Calculated properties

r2SCAN+rVV10 predicts that Pca2₁ ZrO2 with 6.25% Er on cation sites, compensated by vacancies on 1.56% of O sites ((001) film at -2% biaxial strain, one quasi-random Zr30Er2O63 cell, single domain, axis 1 the long one and 3 along the polarization as counted from fluorite) (remark: not checked against measurements; functionals disagree widely) has a piezoelectric charge constant d33,f of a clamped film, perpendicular to the film plane of -2.30 pm/V. r2SCAN predicts that wz-AlN with a cation-site Gd concentration of 16.7% ((0001) film at 0% biaxial strain, one quasi-random Al40Gd8N48 cell, single domain) (remark: the same calculation in r2SCAN+rVV10 missed its lab check) has a piezoelectric charge constant d33,f of a clamped film, perpendicular to the film plane of 5.10 pm/V. r2SCAN predicts that polar orthorhombic (Pca21) HfO2 with Mg on 3.12% of the cation sites and compensating vacancies on 1.56% of the O sites ((111) film at +1% biaxial strain, one quasi-random Hf31MgO63 cell, single domain, axis 1 the long one and 3 along the polarization as counted from fluorite) (remark: not checked against measurements) has a piezoelectric charge constant d33,f of a clamped film, perpendicular to the film plane of -1.44 pm/V. PBEsol predicts that ferroelectric orthorhombic (Pca2_1) Hf0.5Zr0.5O2 with 3.12% uncompensated oxygen vacancies (per O site) ((111) film at +2% biaxial strain, one quasi-random Hf16Zr16O62 cell, single domain, axis 1 the long one and 3 along the polarization as counted from fluorite) (remark: not checked against measurements) has a piezoelectric charge constant d33,f of a clamped film, perpendicular to the film plane of -1.44 pm/V. PBEsol predicts that polar orthorhombic (Pca21) Hf0.5Zr0.5O2 with Al on 6.25% of the cation sites and compensating vacancies on 1.56% of the O sites ((001) film at +2% biaxial strain, one quasi-random Hf15Zr15Al2O63 cell, single domain, axis 1 the long one and 3 along the polarization as counted from fluorite) (remark: not checked against measurements) has a piezoelectric charge constant d33,f of a clamped film, perpendicular to the film plane of -5.12 pm/V. LDA predicts that wz-AlN with a cation-site Gd concentration of 33.3% ((0001) film at +2% biaxial strain, one quasi-random Al32Gd16N48 cell, single domain) (remark: the same calculation in r2SCAN+rVV10 missed its lab check) has a piezoelectric charge constant d33,f of a clamped film, perpendicular to the film plane of 11.22 pm/V. PBEsol gives polar orthorhombic (Pca21) Hf0.5Zr0.5O2 with Ca on 6.25% of the cation sites and compensating vacancies on 3.12% of the O sites ((111) film at -2% biaxial strain, one quasi-random Hf15Zr15Ca2O62 cell, single domain, axis 1 the long one and 3 along the polarization as counted from fluorite) (remark: not checked against measurements) a piezoelectric charge constant d33,f of a clamped film, perpendicular to the film plane of -4.98 pm/V. HSE06 gives Mg and Hf co-doped wurtzite AlN (25% and 25% of cation sites, respectively) (stress-free, one quasi-random Al24Mg12Hf12N48 cell, single domain) (remark: the same calculation in r2SCAN+rVV10 missed its lab check) a piezoelectric strain coefficient d33,f of a laterally clamped film, along c of 21.56 pm/V.